Ru2PtNiAl4 (P4mm) | mBEEF | heat of formation -0.94 eV/atom
Cr-Pd-Ag compound CrPd2Ag (P4/mmm), external pressure of 8 GPa | rVV10 | cell volume per atom 15.1 Å³/atom
Mg-Co-Sn compound Mg2CoSn (P6_3/mmc) | hybrid DFT (HSE06) (remark: doubtful: it includes the strain energy of another functional's geometry) | heat of formation 0.03 eV/atom
Ba3Ti2O7 (Imm2), -2% biaxial strain in the (010) plane | DFT (r2SCAN) | calculated band gap 2.39 eV
LiMnI4 (lithium manganese iodide) (P2/m) | r2SCAN+rVV10 | lattice parameter a 6.993 Å | unit-cell parameter b 4.086 Å | c-axis lattice parameter 7.007 Å | crystal density 4.940 g/cm³ | mean nearest-neighbor separation 2.787 Å | lattice parameter β (conventional cell) 107.0 deg
RuTi2O6 (ruthenium titanium oxide) (P312), in the unit cell of TaTi2O6 | HLE17 | density of states within about 0.2 eV of the Fermi energy 0.333 states/eV per atom | spin polarization near the Fermi level -100 % | largest atomic spin magnetic moment 1.437 Bohr magnetons
HfCoSi (hafnium cobalt silicide) (Pnma), biaxially strained by +2.4% in the (001) plane, cell otherwise fixed | MS-B86bl | calculated band gap 0.00 eV
Ru2Ni2Ge3Si (Pm) | PET-OMat-S (machine-learned potential) | cell volume per atom 14.1 Å³/atom